Calculated properties

* zinc blende Ga0.75Sc0.25N doped with 50% Al on the cation sites, zero external stress, random alloy modelled by one Al24Sc12Ga12N48 SQS: r2SCAN meta-GGA cell length a 4.528 angstrom
* insertion SiH4(g) + SiH2(g) → Si2H6(g): transition-state theory with Eckart tunneling on ωB97M-V//ωB97X-D3(BJ) (remark: this method missed its lab check on rates; part of the path wasn't followed, so the barrier may be higher; overstated, as the saddle lies below the reactants; may be far slower at low pressure) log₁₀ of the rate coefficient in cm³ molecule⁻¹ s⁻¹ at 100 °C in the high-pressure limit -9.3, log₁₀ of the rate coefficient in cm³ molecule⁻¹ s⁻¹ at 200 °C in the high-pressure limit -9.3, log₁₀ of the rate coefficient in cm³ molecule⁻¹ s⁻¹ at 300 °C in the high-pressure limit -9.5, log₁₀ of the rate coefficient in cm³ molecule⁻¹ s⁻¹ at 400 °C in the high-pressure limit -9.7